DFT results

crystal  symmetry  system  theory  remark  net moment [μB per atom]  measured
F₆RbV  P4₂/mcm  -  DFT (r2SCAN)  -  0.00  -
Ag₂CoSn  Fm-3m  -  DFT (r2SCAN)  -  0.46  -
HfVN2  P4/mmm  -3.6% uniaxial strain along [100]  DFT-PBEsol  not the ground state  0.29  -
As₂Ba₂Mn₃O₂  I-4m2  -2% uniaxial strain along [110]  DFT-PBEsol  -  0.44  -
CoFeNi₂  Cmmm  -  PW91  -  1.42  -
CdMn₂Te₄Zn  R3m  +1.6% uniaxial strain along [11-20]  DFT-PBE  -  1.25  -
Mn₂P  P-62m  spins ferromagnetic  AM05  -  1.15  -
Co₄GaMn₂Si  R-3m  -  DFT-PBEsol  -  1.13  -
As₂BaMn₂  I4/mmm  -1% biaxial strain in the (001) plane  DFT-PBEsol  -  0.00  -
Fe₂PdPt  P4/mmm  spins alternating (100) planes  PW91  -  0.00  -
InNi₂O₆Sb  R3  +3% biaxial strain in the (0001) plane, other dimensions held  DFT-PBEsol  -  0.00  -
CoF₃K  P4/mmm  -1% uniaxial strain along [100]  AM05  -  0.00  -
EuTe  Fm-3m  +2% uniaxial strain along [111]  r2SCAN+D4  -  3.50  -
L10 FeNi  P4/mmm  +1.5% uniaxial strain along [001]  DFT (LDA)  -  1.61  unstrained Fe0.5Ni0.5 (alloy, Fm-3m): saturation moment per atom 1.56 μB (single crystal, 300 K, disordered, volume magnetization)
cubic FeLaO₃  -  at 7.5 GPa  DFT (r2SCAN)  doubtful  0.76  FeLaO3 (orthorhombic perovskite, Pnma) at ambient pressure: saturation moment per atom 0.0088 μB (single crystal, in a saturating field, weak ferromagnetic moment of canted antiferromagnet)
CoFe₃Ni₃  Cm  -  DFT (LDA)  -  1.54  -
AsCd₂FeO₆  Cmc2₁  -  DFT (r2SCAN)  -  0.00  -
Pb2HfRuO6  Fm-3m  +2.25% uniaxial strain along [110], other dimensions held  DFT-PBEsol  -  0.20  -
CrS₂  I-42d  -  hybrid DFT (HSE06)  -  0.67  -
MnTe  I-4m2  -  SCAN  -  0.00  -
CdO₁₀P₂V₂  Fdd2  -  DFT (r2SCAN)  -  0.13  -
alpha-Cr₂O₃  -  -  DFT-PBE  not the ground state  1.20  -
Mn₃SiW₂  P6₃/mmc  -3.6% uniaxial strain along [0001], other dimensions held  SCAN  -  0.78  -
Zr2Co12P7  P-6  -  DFT-PBE  -  0.25  -
S₇SeVW₃  P3m1  +1.2% biaxial strain in the (0001) plane  PBE+D3(BJ)  -  0.06  -
rutile O₂V  P4₂/mnm  -  DFT (LDA)  -  0.27  -
Co  Im-3m  -  AM05  -  1.72  saturation moment per atom 1.41 μB (bcc)
CuF₆FeLi  P4₂nm  -  PBE+U  -  0.44  -
AsSe₂Te₂V  P2/m  -  DFT (LDA)  -  0.00  -
thortveitite-type Mn2P2O7  C2/m  +0.5% biaxial strain in the (100) plane  DFT (r2SCAN)  -  0.91  -
NiAs-type CrTe  -  -2% biaxial strain in the (0001) plane  DFT (r2SCAN)  -  1.91  unstrained CrTe (P63/mmc): saturation moment per atom 1.2 μB
Mn₂PdSSe₂  P3m1  on the lattice of Mn2NiSSe2  DFT-PBE  -  1.31  -